Computed values

Task: estimate the LC-ωPBE-D3(BJ)/SMD//B3LYP-D4 result for the Si-N bond-breaking reaction in wet etching of silicon nitride (modeled as a Si(NH₂)₂F-NHSiH₃ cluster) by aqueous OH⁻ with N(CH₃)₄⁺ (3 further explicit waters, etchant at 1 mol/L, its parts already together, associative path) (remark: this method missed its lab check; in ωB97M-V/SMD it lies below a neighboring minimum, so is no barrier from that side).
Answer: Gibbs free energy of TS3 (Si-N bond cleavage) relative to the separated reactants at 25 °C 25.0 kJ/mol

Task: estimate the r²SCAN result for the P21/c monoclinic phase of Hf₀.₅Zr₀.₅O₂ with Yb dopants at 6.25% of cation sites and charge-neutralizing O vacancies at 1.56% of sites (stress-free, one quasi-random Hf15Zr15Yb2O63 cell) (remark: not checked against measurements).
Answer: average high-frequency dielectric constant ε_∞ 4.63

Task: estimate the LAK + Landauer transport result for Al substituting for Ni at the (110) twin boundary in MnP-type NiSi (2.94 solute atoms per nm²) (remark: the same calculation in r2SCAN missed its lab check on pure metals' clean boundaries; the solute changed the boundary's structure; may not be converged).
Answer: additional specific resistance due to the solute 0.13 fΩ m², areal resistance 1.31 fΩ m², mean electron reflectivity 44.0 % and conductance per area from the Landauer formula 0.3355 ×10¹⁵ S/m²

Q: What does transition-state theory on ωB97M-V//PBE0-D3(BJ) with Lindemann falloff give for the gas-phase reaction Al(CH3O)I2 → AlHI2 + HCHO (remark: this method missed its lab check on main-group rates; the saddle lies below the separated products)?
A: The common logarithm of the gas-phase rate coefficient in s⁻¹ at 300 °C, N₂ pressure 100 Pa is -3.9.

Task: estimate the r²SCAN result for interstitial F in alpha-quartz SiO2 (space group P3221) (charge -1, C1 symmetry).
Answer: F-Si bond distance at the defect site 1.714 angstrom and net μ_spin 0 Bohr magnetons

Task: estimate the r2SCAN+rVV10 result for the reaction Si-CH3 + HCl → Si-Cl + CH4 of one molecule with one Si-CH3 bond in organosilicate glass (SiCOH) with one methyl group to each Si (modelled as Si22C22O33H66) (at one 1.84 Å bond picked as typical, with the attacked Si bonded to 3 O and 1 C, and the leaving C to 3 H and 1 Si at angles of 111°, 111° and 111° to the bond, with the molecule beside it, before it reacts) (remark: the glass is a bond-switching model).
Answer: net charge on the attacked Si by Bader partitioning 3.15 e, atoms-in-molecules (AIM) net charge of the leaving carbon -0.73 e, Bader charge on the Cl atom of the molecule -0.42 e and Bader charge q(H) of the transferred atom 0.39 e

Q: What does HSE06 on r2SCAN geometries give for a Ga atom (bonded to 5 O at 1.83 to 2.06 Å) in InGaZnO₄ in a low-density amorphous state at 5.53 g/cm³ (defect-free, quenched sample 6) (remark: such values missed their lab check; a learned potential made the glass)?
A: The ⁷¹Ga C_Q is -17.2 MHz.

Q: What does BEEF-vdW on rev-vdW-DF2 geometries give for an ordered monolayer of the thiol C7H8S (R-SH → RS* + H*, R = benzyl, H* on a surface anion) on bare (-111)-oriented monoclinic HfO₂ surface (2.29 molecules per nm², 1 per cell) (remark: not checked against measurements)?
A: The per-molecule reaction energy ΔE_r (from the uncoated surface and gaseous reactant, ΔE_r < 0 favorable) is -1.38 eV.

Task: estimate the HSE06 on r2SCAN geometries result for 4H-SiC (P63mc) with B on 2.08% of the Si sites (1.0×10²¹ cm⁻³) (periodic array of neutral dopants, site beside 4 C (hexagonal), at the undoped r2SCAN lattice, site symmetry 3m, no spin-orbit coupling) (remark: not checked against measurements; another form is close in energy, and other methods may prefer it).
Answer: E_F depth below E_V (undoped host in the RBA, same hole density p) 0.169 eV and DOS at the Fermi level in the rigid-band approximation (undoped host, same hole density) 9e+21 per eV per cm³

Task: estimate the scalar-relativistic Hartree-Fock result for a free pair of neutral nitrogen and selenium atoms (lowest electronic state found, head-on collision, by centre-of-mass energy) (remark: not checked against measurements).
Answer: classical turning point at 1 eV 1.450 angstrom, classical turning point at 3 eV 1.359 angstrom, classical turning point at 10 eV 1.211 angstrom, classical turning point at 30 eV 1.041 angstrom, classical turning point at 100 eV 0.821 angstrom and classical turning point at 300 eV 0.594 angstrom

Task: estimate the r2SCAN+rVV10 result for wurtzite GaN with Er on 25% of the cation sites (stress-free, one quasi-random Ga36Er12N48 cell, lowest unconstrained path found for polarization reversal in 48 formula units) (remark: 4f levels left out).
Answer: transition-state volume per cation 25.70 Å^3, c/a ratio at the transition state 1.577 and calculated E_gap (at the transition state) 2.0 eV

Q: What does HSE06 give for Mn on Ge's site in diamond-cubic Ge (space group Fd-3m) (in its lowest form at each charge)?
A: The (1-/2-) defect level above the top of the valence band is 0.36 eV, the pressure derivative of the (-1/-2) level position above the valence-band maximum is 16 meV/GPa and the d(E_C − E_T)/dp, -1/-2 level is 35 meV/GPa.
Measurements on Ge (Fd-3m) find a defect level above the valence band of 0.16 eV (for Mn, first level of double acceptor).